Calculated properties

At the harmonic transition-state theory on optB88-vdW//rev-vdW-DF2 level, SiH₄(a) → SiH₃(a) + H(a) on the Rh(111) surface with a preadsorbed fluorine density of 11.9 atoms/nm² (slab cell with a surface area of 1.01 nm²) (remark: the same calculation in rev-vdW-DF2 missed its lab check on clean surfaces' barriers; an adsorbed state may be short-lived) shows a common logarithm of the rate constant of the back reaction in s⁻¹ per site, at 300 °C and unit coverages of 11.8. According to PBE0-D3(BJ)//ωB97X-D3(BJ), the gas-phase dissociation BMe2(OPh) → BMe2 + OPh (remark: not checked against measurements) has a bond dissociation energy at 0 K of 4.86 eV. At the HSE06 (partly with r2SCAN force constants) + T-matrix and Boltzmann transport level, Gd_Zn in zinc indium gallium oxide ZnInGaO₄ (#160) (ordered host, 1×10²⁰ defects per cm³ in charge state +1, excluding free-carrier scattering) (remark: the same calculation in r2SCAN missed its lab check on dopants that give free carriers; the real, disordered material conducts heat much less well) shows a mode-averaged phonon scattering rate at 0.5 THz due solely to defect-induced mass disorder of 0.010 ns⁻¹, a mode-averaged phonon scattering rate at 1 THz due solely to defect-induced mass disorder of 0.21 ns⁻¹, a mode-averaged phonon scattering rate at 1.5 THz due solely to defect-induced mass disorder of 1.7 ns⁻¹, a mode-averaged phonon scattering rate at 2 THz due solely to defect-induced mass disorder of 12 ns⁻¹, a mode-averaged phonon scattering rate at 3 THz due solely to defect-induced mass disorder of 39 ns⁻¹ and a mode-averaged phonon scattering rate at 4 THz due solely to defect-induced mass disorder of 46 ns⁻¹. At the PBEsol on HSE06 geometries level, the (B_Si–V_O) defect complex in zircon-type HfSiO₄ (charge +2, spin 1/2, about Cs symmetry, nucleus: Hf with 8 O at 2.10 to 2.31 Å, 4.07 Å from the atom with the most spin) shows a Voronoi spin population of the atom of 0.004 electrons. At the binary-encounter-Bethe (BEB) theory on G0W0 levels//ωB97X-D3(BJ) level, gaseous Rh(NH2)2 (name: diamidorhodium) (remark: not checked against measurements) shows an electron collisional ionisation rate coefficient in a Maxwellian plasma with kT_e = 2 eV of 8.7e-16 m³/s, an electron collisional ionisation rate coefficient in a Maxwellian plasma with kT_e = 3 eV of 5.2e-15 m³/s, an electron collisional ionisation rate coefficient in a Maxwellian plasma with kT_e = 5 eV of 2.6e-14 m³/s and an electron collisional ionisation rate coefficient in a Maxwellian plasma with kT_e = 10 eV of 1.1e-13 m³/s. According to r²SCAN, the (In_Si–Pt_Si) defect complex in Si (total magnetic moment 0 μB for q = +1 and 1 μB for q = 0) (remark: such values missed their lab check) has a Franck–Condon shift d_FC in charge state +1, from the geometry of charge state 0 of 0.11 eV, an electron–phonon coupling strength (Huang–Rhys factor) in charge state +1, from the geometry of charge state 0 of 8.8, an energy of the effective phonon mode at charge +1, 1D configuration coordinate for the +1/0 transition of 12 meV, a Franck–Condon shift d_FC in charge state 0, from the geometry of charge state +1 of 0.09 eV, an electron–phonon coupling strength (Huang–Rhys factor) in charge state 0, from the geometry of charge state +1 of 7.4 and an energy of the effective phonon mode at charge 0, 1D configuration coordinate for the +1/0 transition of 12 meV. According to r2SCAN+rVV10, the polar Pca2₁ phase of Hf₀.₅Zr₀.₅O₂ with 3.12 cat.% Ca and 3.12 cat.% W (zero stress, single Hf₁₅Zr₁₅CaWO₆₄ SQS cell, homogeneous polarization switching with polar and spacer layers interchanged) (remark: this method missed its lab check; real films switch at far lower fields) has an intrinsic coercive field from the maximum slope of the switching path, forward of 12.4 MV/cm and an ideal coercive field from the steepest point of the switching energy profile, backward of 10.6 MV/cm. At the DD-r2SCAN level, Ti on Zr's site next to interstitial F in monoclinic ZrO2 (P21/c) (in its lowest form at each charge) (remark: the supercell may bias an open shell's anisotropy; not checked against measurements) shows an algebraically smallest eigenvalue of P_ij, the elastic dipole tensor, in the -2 charge state with E_F at the valence-band edge (positive if the crystal expands) of -2.7 eV, an elastic dipole tensor, middle principal component, q = -2, E_F at VBM, positive if the defect expands the lattice of 0.5 eV and a largest principal value of the elastic dipole tensor in charge state -2 with the Fermi level at the VBM (positive for lattice expansion) of 4.5 eV.